According to B3LYP-D4/C-PCM with 12 explicit outer waters, aqueous [Si(C2H3O2)2(OH)4]²⁻ (octahedral, singlet, ligand bound by 2 carboxyl O; ligand, in any protonation state: acetate) has a Si–O(ligand carboxyl) bond distance (mean) of 1.954 angstrom, an average Si–O(hydroxide) bond length of 1.743 angstrom, a number of solute–outer water hydrogen bonds with the solute as donor of 2 and a number of solute–outer water hydrogen bonds with the solute as acceptor of 8.
According to B3LYP-D4/C-PCM with 12 explicit outer waters, [Si(C6H4NO2)(OH)4]- in aqueous media (octahedral, singlet, ligand bound by 1 carboxyl O and 1 ring N; ligand, in any protonation state: picolinate) has a Si–O(ligand carboxyl) bond distance (mean) of 1.883 angstrom, an average distance between Si and the coordinating ring N of the ligand of 2.045 angstrom, an average Si–O(hydroxide) bond length of 1.744 angstrom, a number of solute–outer water hydrogen bonds with the solute as donor of 3 and a number of solute–outer water hydrogen bonds with the solute as acceptor of 7.
According to B3LYP-D4/C-PCM with 12 explicit outer waters, the neutral complex [Si(C2H3O2)(OH)3] in water (tetrahedral, singlet, ligand bound by 1 carboxyl O; ligand, in any protonation state: acetate) has a Si–O(ligand carboxyl) bond distance (mean) of 1.683 angstrom, an average Si–O(hydroxide) bond length of 1.624 angstrom, a number of solute–outer water hydrogen bonds with the solute as donor of 3 and a number of solute–outer water hydrogen bonds with the solute as acceptor of 4.